Simulation summary

| Crystal | Space group | Method | Density of states at the Fermi level [per eV per atom] |
|---|---|---|---|
| Ga5 Mg6 Sn1 | Immm | DFT-r2SCAN | 0.32 |